DFT results

Formula, System, Theory, Remark, ²H QCC (C_Q) [MHz], Asymmetry ηQ of the quadrupole coupling tensor
amorphous In-Ga oxide (In:Ga = 3:1), "H atom (neighbours In at 1.78 Å (which has 5 O), In at 2.36 Å (5 O); nearest O at 2.54 and 2.67 Å) at an O vacancy with one H 3.6 Å away (charge -1; as H on metal; the missing O was bonded to 3 In and 1 Ga; the metals nearest to the vacant site are Ga at 1.3 Å, In at 1.7 Å, In at 2.6 Å, In at 2.6 Å and In at 3.7 Å)", LAK on r2SCAN geometries, "such values missed their lab check, which had only other elements; a learned potential made the glass; metals trap two of the electrons, and in HSE06 such forms are almost never as stable as charge +1", 0.058, 0.09
amorphous In-Ga oxide (In:Ga = 1:2), "H atom (neighbours Ga at 1.55 Å (which has 3 O); nearest O at 2.48 and 2.65 Å) at an O vacancy holding two H (charge 0; as two H on metals; the missing O was bonded to 2 Ga; nearest metals Ga at 1.7 Å, Ga at 1.9 Å, Ga at 2.6 Å, In at 3.4 Å and In at 3.5 Å)", HSE06 on r2SCAN geometries, "such values missed their lab check, which had only other elements; a learned potential made the glass; includes a lasting rearrangement of the glass", 0.083, 0.10
a-Ga-Zn-O (cation ratio Ga:Zn = 2:1), "H atom (of a hydroxyl; nearest O at 0.987 and 1.62 Å; its O has Ga at 1.85 Å (which has 4 O), Ga at 2.09 Å (5 O)) at interstitial H (charge +1; as a hydroxyl; nearest metals Ga at 2.3 Å, Ga at 2.4 Å, Ga at 2.6 Å, Zn at 2.6 Å and Zn at 3.0 Å)", LAK on r2SCAN geometries, "such values missed their lab check, which had only other elements; a learned potential made the glass", 0.217, 0.15
amorphous Ga-Zn oxide (Ga:Zn = 1:1), "H atom (of a hydroxyl; nearest O at 1.011 and 1.61 Å; its O has Ga at 1.89 Å (which has 4 O), Zn at 2.01 Å (4 O), Zn at 2.25 Å (4 O)) at interstitial H (charge +1; as a hydroxyl; nearest metals Ga at 2.3 Å, Zn at 2.4 Å, Zn at 2.5 Å, Ga at 2.7 Å and Ga at 2.8 Å)", LAK on r2SCAN geometries, "such values missed their lab check, which had only other elements; a learned potential made the glass", 0.164, 0.10
a-Ga-Zn-O (cation ratio Ga:Zn = 1:5), "H atom (neighbours Zn at 1.67 Å (which has 3 O), Zn at 1.76 Å (3 O); nearest O at 2.90 and 3.04 Å) at an O vacancy holding two H (charge +2; as one H on metal and a hydroxyl; the missing O was bonded to 4 Zn; nearest metals Zn at 1.9 Å, Zn at 1.9 Å, Zn at 2.3 Å, Zn at 2.9 Å and Zn at 3.1 Å)", LAK on r2SCAN geometries, "such values missed their lab check, which had only other elements; a learned potential made the glass", 0.047, 0.69
amorphous InGaZnO4 of low density (4.75 g/cm³), "H atom (of a hydroxyl; nearest O at 0.967 and 2.42 Å; its O has Ga at 1.88 Å (which has 4 O), In at 2.14 Å (4 O)) at two interstitial H from a split H2 (charge 0; as one H on metal and a hydroxyl; the metals nearest to either H are Zn at 1.9 Å, In at 1.9 Å, Ga at 2.4 Å, In at 2.5 Å and Zn at 3.2 Å)", HSE06 on r2SCAN geometries, "such values missed their lab check, which had only other elements; a learned potential made the glass", 0.298, 0.10
a-InGaZnO (In:Ga:Zn = 1:4:1), "H atom (of a hydroxyl; nearest O at 0.983 and 1.86 Å; its O has Ga at 1.97 Å (which has 4 O), Ga at 1.97 Å (5 O)) at interstitial H (charge +1; as a hydroxyl; nearest metals Ga at 2.4 Å, Ga at 2.4 Å, Ga at 2.7 Å, In at 3.1 Å and Ga at 3.1 Å)", LAK on r2SCAN geometries, "such values missed their lab check, which had only other elements; a learned potential made the glass", 0.236, 0.15
a-In-Ga-O (cation ratio In:Ga = 1:5), "H atom (of a hydroxyl; nearest O at 0.973 and 1.90 Å; its O has Ga at 2.02 Å (which has 5 O), Ga at 2.03 Å (5 O)) at interstitial H (charge -1; as a hydroxyl; nearest metals Ga at 2.3 Å, Ga at 2.5 Å, Ga at 2.6 Å, Ga at 2.7 Å and Ga at 2.9 Å)", DFT-r2SCAN, "such values missed their lab check, which had only other elements; a learned potential made the glass; metals trap two of the electrons, and in HSE06 such forms are almost never as stable as charge +1; includes a lasting rearrangement of the glass", 0.268, 0.05
amorphous In-Ga-Zn oxide (In:Ga:Zn = 1:1:2), "H atom (of a hydroxyl; nearest O at 0.968 and 2.42 Å; its O has Zn at 1.98 Å (which has 4 O), In at 2.24 Å (6 O), In at 2.39 Å (6 O)) at interstitial H (charge -1; as a hydroxyl; nearest metals Zn at 2.4 Å, In at 2.6 Å, In at 2.7 Å, Ga at 2.9 Å and Zn at 2.9 Å)", DFT-r2SCAN, "such values missed their lab check, which had only other elements; a learned potential made the glass; it may ionize in a larger cell; metals trap two of the electrons, and in HSE06 such forms are almost never as stable as charge +1; includes a lasting rearrangement of the glass", 0.296, 0.02
amorphous In-Ga oxide (In:Ga = 2:1), "H atom (neighbours In at 1.73 Å (which has 4 O); nearest O at 2.26 and 2.67 Å; H at 1.287 Å) at two interstitial H from a split H2 (charge 0; as one H on metal and a hydroxyl; the metals nearest to either H are In at 1.7 Å, Ga at 2.5 Å, In at 2.7 Å, In at 2.8 Å and In at 3.0 Å)", HSE06 on r2SCAN geometries, "such values missed their lab check, which had only other elements; a learned potential made the glass", 0.071, 0.24
a-In-Zn-O (cation ratio In:Zn = 1:2), "H atom (of a hydroxyl; nearest O at 0.987 and 1.78 Å; its O has Zn at 2.00 Å (which has 5 O), In at 2.15 Å (5 O)) at an O vacancy holding two H (charge +2; as one H on metal and a hydroxyl; the missing O was bonded to 2 In and 1 Zn; nearest metals Zn at 1.9 Å, In at 2.0 Å, In at 2.0 Å, In at 3.2 Å and Zn at 3.9 Å)", DFT-r2SCAN, "such values missed their lab check, which had only other elements; a learned potential made the glass", 0.227, 0.01
a-InGaZnO (In:Ga:Zn = 3:2:1), "H atom (neighbours In at 1.75 Å (which has 4 O); nearest O at 2.40 and 2.60 Å) at interstitial H (charge -1; as H on metal; nearest metals In at 1.8 Å, Ga at 2.5 Å, Zn at 2.7 Å, In at 3.0 Å and Ga at 3.1 Å)", LAK on r2SCAN geometries, "such values missed their lab check, which had only other elements; a learned potential made the glass; usually not the lowest form at this charge", 0.056, 0.12
In₂O₃ in the amorphous phase, "H atom (of a hydroxyl; nearest O at 1.027 and 1.52 Å; its O has In at 2.14 Å (which has 5 O), In at 2.28 Å (5 O), In at 2.34 Å (6 O)) at interstitial H (charge +1; as a hydroxyl; nearest metals In at 2.6 Å, In at 2.7 Å, In at 2.7 Å, In at 2.9 Å and In at 2.9 Å)", LAK on r2SCAN geometries, "such values missed their lab check, which had only other elements; a learned potential made the glass", 0.134, 0.05
amorphous In-Ga-Zn oxide (In:Ga:Zn = 1:3:6), "H atom (of a hydroxyl; nearest O at 0.982 and 1.95 Å; its O has Zn at 2.03 Å (which has 5 O), Zn at 2.19 Å (4 O), In at 2.28 Å (6 O)) at an O vacancy holding two H (charge +2; as one H on metal and a hydroxyl; the missing O was bonded to 2 Ga and 1 Zn; nearest metals Ga at 1.8 Å, Ga at 1.9 Å, Zn at 2.6 Å, Zn at 3.2 Å and Ga at 3.4 Å)", HSE06 on r2SCAN geometries, "such values missed their lab check, which had only other elements; a learned potential made the glass", 0.246, 0.03
a-InGaZnO (In:Ga:Zn = 1:1:4), "H atom (of a hydroxyl; nearest O at 1.002 and 1.60 Å; its O has Zn at 1.98 Å (which has 3 O), Zn at 2.01 Å (4 O), Zn at 2.15 Å (5 O)) at interstitial H (charge -1; as a hydroxyl; nearest metals Zn at 2.3 Å, Zn at 2.7 Å, Zn at 2.7 Å, Ga at 2.8 Å and In at 2.8 Å)", HSE06 on r2SCAN geometries, "such values missed their lab check, which had only other elements; a learned potential made the glass; metals trap two of the electrons, and in HSE06 such forms are almost never as stable as charge +1; includes a lasting rearrangement of the glass", 0.188, 0.03
amorphous In-Zn oxide (In:Zn = 1:5), "H atom (neighbours Zn at 1.65 Å (which has 3 O), In at 1.83 Å (4 O); nearest O at 2.35 and 2.53 Å) at an O vacancy holding two H (charge 0; as two H on metals; the missing O was bonded to 2 In and 2 Zn; nearest metals Zn at 2.1 Å, Zn at 2.1 Å, In at 2.2 Å, In at 2.8 Å and Zn at 3.2 Å)", HSE06 on r2SCAN geometries, "such values missed their lab check, which had only other elements; a learned potential made the glass", 0.072, 0.39